| formula | space group | functional | result |
|---|---|---|---|
| hexagonal YAuIn | P-62m | r2SCAN+rVV10+SOC | DOS within ~0.2 eV of E_F 0.334 states/eV per atom |
| orthorhombic K3AgCl4 | Cmmm | optB88-vdW | bulk modulus K 29 GPa |